TaWTe₄ (space group P-6m2, hexagonal), neutral interstitial W (Wᵢ), 24-atom cell; r²SCAN+rVV10; electronic DOS in a window of about ±0.4 eV centered on the Fermi energy 0.469 states/eV per atom
GeSiCSn (space group P6₃mc, hexagonal), neutral Si on the Sn site (SiSn), 32-atom cell, from the pure elements; DFT-PBEsol; defect formation energy -0.1 eV
ordered Cd₀.₂Hg₀.₈S (space group I-4m2, tetragonal), (100) slab, 4.2 Å film; DFT-PBE; E_vac − E_VBM 5.7 eV
L21 MnNi₂Sb, (110) slab, 6.3 Å film; r²SCAN+rVV10; net spin moment 1.2 μB/atom
YNbO₄ (space group P2/c, monoclinic); DFT-PBEsol; mean Nb–neighbor distance (6 nearest neighbors) 2.023 Å
TiRuIr₂O₈ (space group Pmmm, orthorhombic), neutral Ru on the Ir site (RuIr) (site 1 of 2), 24-atom cell, from the pure elements; DFT-PBE; defect formation energy -0.8 eV
Zn₂Ti₃O₈ (space group R-3m, rhombohedral), (0001) slab, 9.4 Å film; RPBE; E_vac − E_VBM 6.5 eV
rock-salt NaF (space group Fm-3m, cubic), neutral interstitial Na (Naᵢ), 32-atom cell; AM05 (remark: doubtful); total magnetization of the cell 0.346 Bohr magnetons; max. atomic spin moment ms 0.012 Bohr magnetons
ordered Ta₀.₅Nb₀.₅Sb (space group Imm2, orthorhombic), (100) slab, 3.7 Å film; DFT-PBE; vacuum work function 4.8 eV
hexagonal-diamond Ge, (11-20) slab, 4.1 Å film, hydrogen-capped; DFT-PBE; electron affinity 2.7 eV
monoclinic Ga2S3 (space group Cc), (010) surface, 9.6 Å film; DFT-PBEsol; E_vac − E_VBM 6.2 eV
AlN, (10-10) slab, 10.8 Å film; DFT-PBEsol; surface energy γ 2.3 J m⁻²